DFT results

RPBE on rescaled r²SCAN geometries run on scandium trialuminide (Pm-3m, cubic), self-supporting film (orientation (111), thickness 1.18 nm), 5 atomic layers, with 3.5 N atoms/nm² adsorbed in an ordered layer on the top face (remark: this method missed its lab check on elements' work functions) finished: (Φ_top + Φ_bottom)/2 = 4.39 eV
r²SCAN+rVV10 run on one Mo atom coadsorbed with 0.25 monolayer of O on Ru(0001) (remark: the slab's magnetism may be an artefact; the added element's arrangement is assumed) finished: distance to the closest O atom at the transition state for the easiest surface hop = 1.83 angstrom, zTS − z_top(clean) for the lowest-barrier hop = 0.79 angstrom, Bader charge at the transition state for the most favourable hop = 1.44 e, magnitude of the adatom's Hirshfeld magnetic moment (spin only) at the easiest hop's transition state = 0.19 Bohr magnetons
CCSD(T)//ωB97X-D3(BJ) run on the gas-phase ion-pair formation e⁻ + AlF2 → AlF⁺ + F⁻ + e⁻ (remark: not checked against measurements) finished: thermochemical threshold Eth(0 K) = 10.85 eV
ωB97M-V//r²SCAN+rVV10 run on hydroxylated (101) surface of α-cristobalite SiO2, 4.9 OH nm⁻², all single silanols, reaction O-SiMe2(NMe2)* + H2O2 → O-SiMe(NMe2)(OMe)* + H2O (oxidant's insertion; following O-H* + SiMe2(NMe2)2 → O-SiMe2(NMe2)* + HNMe2; the grafted Si is bonded to one O of the surface), 1.63 nm² cell (remark: not checked against measurements) finished: binding energy before reaction (negative if bound) = -0.66 eV, reaction energy after desorption of the gaseous product, relative to the separated reactants = -3.64 eV, ΔE_rxn from the separated reactants to the separated products, at the most favourable site found = -3.84 eV, reaction energy to the adsorbed product state, referenced to the separated reactants, before desorption = -4.36 eV, product desorption energy = 0.72 eV
PBEsol ΔSCF on r²SCAN+rVV10 geometries run on clean (0001) face of Al2O3 in the alpha phase, surface Al atom (bonded to 3 O, and to Cl of the adsorbate; 0.4 Å above the adsorbate-free surface's top heavy atom; one of 3 alike) beside intact adsorbed ZrCl4, coverage 0.73 per nm² (remark: its lab check passed, but had no case like this; its calibration, in a metal, may not carry over) finished: Al 2p3/2 BE (vs. E_vac of the adsorbate-free surface, one-point calibration to experiment) = 78.92 eV
optB88-vdW//r²SCAN+rVV10 run on amorphous InGaZnO4 surface bearing 6.9 OH groups per nm², reaction MoO2Cl2 → MoO2Cl* + Cl* at a full inhibitor layer of aniline (bound by aniline + OH* → C6H6N* + H2O; 4.3 per nm²), 1.16 nm² cell (remark: not checked against measurements; an unconfirmed saddle; one patch of a glass that a learned potential made; the slab has a lower form) finished: energy of the transition state with respect to the separated reactants = -0.05 eV, reaction barrier from the adsorbed state = 0.68 eV
r²SCAN run on 4H-carborundum, Cl–vacancy defect pair (ClC–VSi), 4H polytype, charge -1, on the Si site with 4 C at 1.88 to 1.89 Å and the C site with 4 Si at 1.88 to 1.90 Å (remark: such values missed their lab check; the frozen core may make Si's shifts 10 to 20% too large) finished: initial-state Si 2p core-level binding energy shift relative to the pristine crystal for an atom 3.7 Å from the defect center (higher value of 2 inequivalent site types at that distance) = -0.89 eV
rev-vdW-DF2 run on the reaction Ir(C2H5)F5* → Ir(C2H4)F5* + H* on Ir(111) (remark: further bonds break past the saddle) finished: breaking C-H bond distance at the TS = 1.62 angstrom, magnitude of the TS imaginary frequency with the slab atoms held fixed = 779 cm-1, Q_ads^TS (Bader, net) = -1.05 e, ZPE(TS) − ZPE(reactant state) = -0.14 eV
r²SCAN with half a core hole run on amorphous In-Ga-Zn oxide (In:Ga:Zn = 4:1:1), O atom (neighbours In at 2.02 Å (which has 4 O), In at 2.06 Å (5 O), In at 2.23 Å (6 O)), defect-free, quenched sample 1, 1 eV broadening, energy scale calibrated to ZnO's measured peak (remark: such values missed their lab check; a learned potential made the glass) finished: E_onset (O K-edge, σ = 0.25 Mb) = 530.89 eV, centre of gravity of the oxygen K-edge X-ray absorption spectrum over 528–548 eV = 538.20 eV, O K-edge NEXAFS peak position (1st of 3) = 534.5 eV, energy of the 2nd of 3 maxima in the oxygen K-edge X-ray absorption spectrum = 536.4 eV, position of the 3rd of 3 oxygen K-edge X-ray absorption peaks = 543.4 eV
r²SCAN with semicore states run on a-In–Ga–Zn–O with cation ratio In:Ga:Zn = 2:1:1, In atom (bonded to 6 O at 2.13 to 2.34 Å), defect-free, quenched sample 3 (remark: such values missed their lab check, which had only other elements; a learned potential made the glass) finished: C_Q (e²qQ/h) of ¹¹⁵In = 231 MHz
r²SCAN ΔSCF on r²SCAN+rVV10 geometries run on adsorbate-free Si(100) with buckled Si-Si dimers in a p(2×2) arrangement, C atom (bonded to 2 H, C and Al; C-C 1.52 Å, C-Al 2.03 Å) of intact adsorbed AlEt3, coverage 0.85 per nm² (remark: not checked against measurements; at best metastable, as a reacted form is lower) finished: C 1s binding energy shift relative to C bonded to 2 H, C and Al in gas-phase triethylaluminum = -1.33 eV, initial-state part of the C 1s shift (relative to C bonded to 2 H, C and Al in gaseous AlEt3) = 1.01 eV, final-state (screening) part of the C 1s shift (relative to C bonded to 2 H, C and Al in gaseous AlEt3) = -2.34 eV
LAK run on YNi2 (Fd-3m), r2SCAN structure finished: ⟨vF⟩ = 3.95 ×10⁵ m/s